Simulation summary

r²SCAN with HSE06 band edges predicts that a vacancy on the silver sublattice (v_Ag) in beta-silver vanadium trioxide in Cm, #8 (Wyckoff position 2a at (0.3, 0, 0.91), chemical potentials set by the host's decomposition phases) (remark: further charges may be stable) has a formation energy for EF in the middle of the band gap of 0.65 eV.

HSE06 gives substitutional lithium on the calcium site (Li_Ca) in Ca5Bi3F in I4/mcm, #140 (16l Wyckoff site, x = 0.15, y = 0.65, z = 0.14) an ε(0/-) − Ev of 0.00 eV and an Ec − ε(0/-) of 0.42 eV.

HSE06 predicts that a vacancy on the selenium sublattice (V_Se) in KLi2AsSe4 in I-42m, #121 (remark: further charges may be stable) has an ε(+/0) − Ev of 0.42 eV and an Ec − ε(+/0) of 1.38 eV.

r2SCAN gives ThPb3 in Pm-3m, #221 a calculated Eg (with SOC) of 0.00 eV. In experiments on it, the band gap is 0 eV (AuCu3 type, a metal, no gap).